With r²SCAN, we obtain for the 193Ir Mössbauer spectrum of AgIrS2 [P2/c] an isomeric shift of iridium referred to Ir metal of -0.53 mm/s.